Calculated properties

Crystal & System & Theory & Remark & Quadrupole coupling C_Q of ¹⁷O [MHz] \\
\hline
amorphous phase of InGaZnO₄ (3 K/ps quench) & O atom (bonded to 2 Ga and 1 Zn at 1.81 to 1.95 Å), defect-free, melt-quenched sample 4 & LAK on r2SCAN geometries & such values missed their lab check; a learned potential made the glass & 4.62 \\